Calculated properties

Compound & Space group & Case & Functional & Remark & Result & experiment \\
\hline
AuIn4 & Ccce & (110) surface, 11.3 Å film & PBEsol & doubtful & D(E) averaged from about 0.2 eV below to about 0.2 eV above E$_F$ 0.370 states/eV per atom & - \\
ordered In$_{0.5}$Al$_{0.5}$Sb & R3m & (11$\bar{2}$0) face, 11.2 Å thick & PBEsol & - & surface energy per unit area 0.5 J m-2 & - \\
YIn$_3$N$_4$ & Pm$\bar{3}$m & oxygen-on-nitrogen substitution (next to 4 In and 2 Y), 1 in every 16 substituted & MACE-MPA-0 (machine-learned potential) & - & substitution energy -3.6 eV & - \\
WMoS$_3$Se & P3m1 & neutral tungsten vacancy, 24-atom supercell & r²SCAN & - & theoretical E$_{LUMO}$ − E$_{HOMO}$ 0.038 eV & - \\
Zr4TaNbW2C8 & P-1 & - & PBEsol & - & D(E) averaged from about 0.4 eV below to about 0.4 eV above E$_F$ 0.318 states/eV per atom; excess enthalpy over a mechanical mixture of C2/m Zr$_2$NbWC$_4$ and C2/m Zr$_2$TaWC$_4$ -0.148 meV/atom & - \\
AuPdZn$_2$ & Fm$\bar{3}$m & (110) face, 6.6 Å thick & PET-OMat-S (machine-learned potential) & - & surface energy per unit area 0.8 J m-2 & - \\
2H-MoTe2 & P63/mmc & sheet, 2 layers & rev-vdW-DF2 & doubtful & orientationally averaged effective hole mass (harmonic average) 2.614 mₑ & - \\
ordered Ga$_{0.5}$Al$_{0.5}$N & P3m1 & (11$\bar{2}$0) face, 7.9 Å thick & HSE06@PBE & - & ionization energy 6.6 eV & - \\
ordered Mg$_{0.25}$Cd$_{0.75}$O & Amm2 & (010) face, 13.0 Å thick & PBEsol & - & theoretical min. direct gap 0.546 eV & - \\
Zn$_3$S$_2$Se & Imm2 & (010) face, 11.6 Å thick & GLLB-SC & - & theoretical min. direct gap 3.448 eV & - \\
In$_2$GaAsP$_2$ & Cc & (010) face, 18.5 Å thick & r²SCAN & - & surface energy per unit area 0.7 J m-2 & - \\
Sn$_3$SeS$_5$ & R3 & nanosheet, 2-layer stack & HSE06 & - & theoretical bandgap 2.1 eV & - \\
SiSn & Pmma & (001) surface, 12.2 Å film, hydrogen-capped & r²SCAN & - & electron affinity χ 4.0 eV & - \\
GeSnSSe & R3m & (11-20) surface, 6.0 Å film & LDA & - & theoretical min. direct gap 0.679 eV & - \\
rock-salt ScN & Fm-3m & (001) surface, 11.3 Å film & r2SCAN+D3(BJ)-ATM & - & theoretical bandgap 0.4 eV & bulk ScN (Fm-3m): band gap = 0.9 eV \\
ordered HfSe$_{0.25}$S$_{1.75}$ & P3m1 & - & PBE+D3(BJ) & doubtful & static dielectric constant 32 & - \\